DFT results

At the DFT (LDA) level, Sr2AlInBi4 in Pmma, No. 51 (remark: doubtful: it includes the strain energy of another functional's geometry) shows an energy of formation of -0.4 eV/atom.
According to DFT-r2SCAN, a 2D sheet of FeTa2S6 in C2/m, No. 12 (2 layers) has a net moment of 0.3 μB/atom.
According to HISS, the (10-10) surface of Ti3Rh4Au in R-3m (3.8 Å film) has a computed band gap of 0.0 eV.
According to DFT-HSE06, a (001)-oriented TiTaB3 surface in Cmcm, No. 63 (7.7 Å film) has a computed band gap of 0.0 eV.